Computed values

4H-carborundum, Mg on the C site (MgC), 4H polytype, quasi-cubic (k) C site, charge +2, 2 unpaired electrons, Mg relaxed off the site, no free-carrier scattering, 1e20 defects/cm³, averaged over directions by HSE06 (partly with r²SCAN force constants) + T-matrix and Boltzmann transport (remark: the same calculation in r2SCAN missed its lab check on dopants that give free carriers; leaves out scattering by the defect's spin or reorientation; may not be converged in the phonon mesh; from a small supercell, whose images affect the defect strongly) => lattice thermal conductivity at 300 K with defect scattering from the mass difference only 426 W/m-K
reaction CH₃C(C)C(CH)CH₃* + O* → CH₃C(C)C(C)CH₃* + OH* on the Ru(101̄1) surface by harmonic transition-state theory on r²SCAN+rVV10//rev-vdW-DF2 (remark: the same calculation in rev-vdW-DF2 missed its lab check on barriers) => 200 °C forward rate constant per site at unit coverages, log10(k/s⁻¹) -0.9, 300 °C forward rate constant per site at unit coverages, log10(k/s⁻¹) 1.6, 400 °C forward rate constant per site at unit coverages, log10(k/s⁻¹) 3.3, log10 of the reverse rate constant in s⁻¹ at 300 °C, per site at unit coverages 1.2
quartz (silicon(IV) oxide) (space group P3₂21, No. 154), Zn on the Si site (ZnSi) by DD-RSH-CAM (remark: this charge state isn't settled) => shortest Zn–O bond length, q = -1 1.83 Å, off-center displacement of Zn (charge state -1) 0.42 Å, shortest Zn–O bond length, q = -2 1.89 Å, off-center displacement of Zn (charge state -2) 0.19 Å
a-Ga₂O₃, O vacancy holding one H (charge 0; as H on metal; the missing O was bonded to 3 Ga; nearest metals Ga at 1.1 Å, Ga at 1.8 Å, Ga at 3.0 Å, Ga at 3.5 Å and Ga at 3.7 Å) by r2SCAN (remark: not checked against measurements; a learned potential made the glass; this form is never the stable one in HSE06) => square root of the second central moment of the full EPR spectrum due to In, Ga and H hyperfine interactions 40.1 mT, standard deviation of the full EPR spectrum due to In, Ga and H hyperfine splittings excluding the largest-contributing nucleus 7.9 mT, fractional spin participation ratio in a supercell of approximately 180 atoms 0.038
tetragonal (P42/nmc) ZrO₂ co-doped with 3.12 at.% Ga and 3.12 at.% Nb (cation basis), stress-free, one quasi-random Zr30GaNbO64 cell by LDA (remark: the same calculation in r2SCAN+rVV10 missed its lab check) => εr^S (static, mean) 41.0, minimum principal static dielectric constant (clamped, constant strain) 20.8, intermediate principal clamped static permittivity ε^S 48.6, largest principal static relative permittivity ε^S 53.4
gaseous Sn(O2CH), name: (formato)tin by ωB97M-V//ωB97X-D3(BJ) => Sn(5p) character of the hole left by vertical ionisation 95 %, hole-orbital RMS radius (vertical ionisation) 1.9 Å
decomposition of surface-bound HCOOH to surface-bound COOH and hydrogen adatom on Mo(111) by r²SCAN+rVV10//rev-vdW-DF2 (remark: the same calculation in rev-vdW-DF2 missed its lab check) => barrier height from the adsorbed reactant to the transition state 0.37 eV, Ea,app (from the gas-phase reactant) -1.60 eV
gas-phase reaction SiBr(NMe2)3 → Si(NMe2)3 + Br by a collision-limit estimate on PBE0-D3(BJ) (remark: not checked against measurements) => common logarithm of an upper bound on the high-pressure-limit rate constant in s⁻¹ at 200 °C -28.8, common logarithm of an upper bound on the high-pressure-limit rate constant in s⁻¹ at 300 °C -20.9, common logarithm of an upper bound on the high-pressure-limit rate constant in s⁻¹ at 400 °C -15.3
polar Pca2₁ phase of HfO₂ with 6.25 cat.% Sr and compensating vacancies on 3.12% of O sites, (111) film at +2% biaxial strain, one quasi-random Hf30Sr2O62 cell by r²SCAN+rVV10 (remark: the polar phase is strongly distorted) => average dynamical charge of Sr, Born (transverse) 2.61 e, average dynamical charge of Hf, Born (transverse) 5.15 e, average dynamical charge of O, Born (transverse) -2.58 e
2H-aluminium nitride, Al on the N site (AlN), charge +3, spin 1/2, about C1 symmetry, nucleus: Al with 2 N at 2.00 to 2.08 Å and 4 Al at 2.31 to 2.61 Å, part of the defect and with the most spin by PBEsol on HSE06 geometries (remark: this charge is never the stable one; the isotropic part lacks core polarization) => isotropic ²⁷Al HFCC 118 MHz, axial part b of the aluminum-27 hyperfine interaction (A∥ = A_iso + 2b) 51.0 MHz
amorphous In₂O₃ with one O atom replaced by N, mean over sites by DD-PBE0 (remark: a learned potential made the glass; not checked against measurements, and a related check on crystals missed; a single hole may be bound too weakly) => trap depth Ec − Et (0/+1) 0.44 eV, trap depth Ec − Et (-1/0) 0.62 eV, trap level Et − Ev (0/+1) 2.19 eV, trap level Et − Ev (-1/0) 2.02 eV
cubic NiSi₂ (nickel disilicide) (space group Fm3̄m, No. 225), C randomly substituted for Si, 5.8 per 100 lattice sites, or 9% of the Si sites by PBEsol (remark: many defects may have changed form on relaxing) => N(EF) 0.28 states/(eV atom)
gas-phase reaction CH3CH2OH → C2H4 + H2O by rev-vdW-DF2//PBE0-D3(BJ) (remark: the same calculation in ωB97M-V missed its lab check on main-group barriers) => single-step activation enthalpy at 298 K 235.4 kJ/mol
Rh(CH₃CH(CH₂)CH₃)(CO)₂* + H* → Rh(CO)₂* + CH₃CH(CH₃)CH₃* on the Al/Rh-terminated RhAl(110) surface by optB88-vdW//rev-vdW-DF2 (remark: this method puts whole depositions too far uphill) => surface reaction energy ΔE, each adsorbate in its own cell -0.69 eV
vacuum-separated HfO₂ (101) slab containing 8 cation planes and constructed from the non-centrosymmetric orthorhombic structure (space group Pca2_1), polar axis c, with 5 H2O taken up on each face per 36 Å² cell by LDA on r²SCAN+rVV10 geometries (remark: not checked against measurements) => total energy of the corresponding bulk phase relative to the bulk m-phase (P21/c) 48.6 meV per cation
GaN:Se (P6_3mc, N_Se = 6.1×10²⁰ cm⁻³, substitutional on 1.39% of the N sublattice), periodic array of neutral dopants, at the undoped r2SCAN lattice, no spin-orbit coupling by r2SCAN (remark: not checked against measurements) => number of free electrons per dopant atom 1